First-principles data

| crystal | space group | case | method | cell volume per atom [A^3/atom] |
|---|---|---|---|---|
| Co$_4$FeV$_3$ | I4/mmm | at 7.5 GPa | MACE-MPA-0 (machine-learned potential) | 11.0 |